{"formula": "Sr2Pd4ZnSb3 (strontium palladium zinc antimonide)", "sg": "P-4m2, no. 115", "xc": "r²SCAN", "reflectivity (450 nm) [%]": 38, "reflectivity (550 nm) [%]": 55, "reflectivity (633 nm) [%]": 56, "reflectivity (650 nm) [%]": 56}
{"formula": "intermetallic CaAuZn3", "sg": "Cmcm, no. 63", "xc": "r²SCAN", "reflectivity (450 nm) [%]": 75, "reflectivity (550 nm) [%]": 79, "reflectivity (633 nm) [%]": 79, "reflectivity (650 nm) [%]": 78}
{"formula": "Ba2IrBiN (barium iridium bismuth nitride)", "sg": "P4/mmm, no. 123", "xc": "r²SCAN+rVV10", "reflectivity (450 nm) [%]": 41, "reflectivity (550 nm) [%]": 44, "reflectivity (633 nm) [%]": 48, "reflectivity (650 nm) [%]": 49}
{"formula": "C1 Sb1 Ti4", "sg": "C2/c, no. 15", "xc": "r²SCAN", "reflectivity (450 nm) [%]": 45, "reflectivity (550 nm) [%]": 48, "reflectivity (633 nm) [%]": 49, "reflectivity (650 nm) [%]": 50}
{"formula": "YZrSb2", "sg": "R-3m", "xc": "r²SCAN+rVV10", "reflectivity (450 nm) [%]": 40, "reflectivity (550 nm) [%]": 40, "reflectivity (633 nm) [%]": 40, "reflectivity (650 nm) [%]": 40}
{"formula": "Sr2LaSi6", "sg": "P6/mmm", "xc": "r²SCAN", "reflectivity (450 nm) [%]": 37, "reflectivity (550 nm) [%]": 57, "reflectivity (633 nm) [%]": 66, "reflectivity (650 nm) [%]": 68}
{"formula": "intermetallic Ca3IrIn3Sn2", "sg": "P-62m, no. 189", "xc": "r²SCAN", "reflectivity (450 nm) [%]": 45, "reflectivity (550 nm) [%]": 56, "reflectivity (633 nm) [%]": 55, "reflectivity (650 nm) [%]": 54}
{"formula": "Ca2NiAuN (calcium nickel gold nitride)", "sg": "P4/mmm, no. 123", "xc": "r²SCAN", "reflectivity (450 nm) [%]": 43, "reflectivity (550 nm) [%]": 51, "reflectivity (633 nm) [%]": 52, "reflectivity (650 nm) [%]": 52}
{"formula": "Ge1 S3 Te4 Y8", "sg": "R-3m, no. 166", "xc": "r²SCAN+rVV10", "reflectivity (450 nm) [%]": 28, "reflectivity (550 nm) [%]": 32, "reflectivity (633 nm) [%]": 40, "reflectivity (650 nm) [%]": 41}
{"formula": "intermetallic La3Mg2Al7", "sg": "R-3m, no. 166", "xc": "r²SCAN", "reflectivity (450 nm) [%]": 62, "reflectivity (550 nm) [%]": 65, "reflectivity (633 nm) [%]": 62, "reflectivity (650 nm) [%]": 62}
{"formula": "As2 C2 Mn1 Ti3", "sg": "P3m1, no. 156", "xc": "r²SCAN", "reflectivity (450 nm) [%]": 45, "reflectivity (550 nm) [%]": 47, "reflectivity (633 nm) [%]": 50, "reflectivity (650 nm) [%]": 50}
{"formula": "intermetallic Ca3YIn12", "sg": "P4/mmm, no. 123", "xc": "r²SCAN", "reflectivity (450 nm) [%]": 79, "reflectivity (550 nm) [%]": 81, "reflectivity (633 nm) [%]": 82, "reflectivity (650 nm) [%]": 82}
{"formula": "Cu4 Ge2 Si2 Y3", "sg": "Immm, no. 71", "xc": "r²SCAN", "reflectivity (450 nm) [%]": 49, "reflectivity (550 nm) [%]": 46, "reflectivity (633 nm) [%]": 49, "reflectivity (650 nm) [%]": 50}
{"formula": "YScRu4", "sg": "F-43m", "xc": "r²SCAN", "reflectivity (450 nm) [%]": 75, "reflectivity (550 nm) [%]": 75, "reflectivity (633 nm) [%]": 77, "reflectivity (650 nm) [%]": 76}
{"formula": "intermetallic Mg8Zn", "sg": "I4/mmm, no. 139", "xc": "r²SCAN", "reflectivity (450 nm) [%]": 91, "reflectivity (550 nm) [%]": 91, "reflectivity (633 nm) [%]": 91, "reflectivity (650 nm) [%]": 91}
{"formula": "Ge1 Mn7 N2", "sg": "P4/mmm, no. 123", "xc": "r²SCAN", "reflectivity (450 nm) [%]": 43, "reflectivity (550 nm) [%]": 47, "reflectivity (633 nm) [%]": 49, "reflectivity (650 nm) [%]": 50}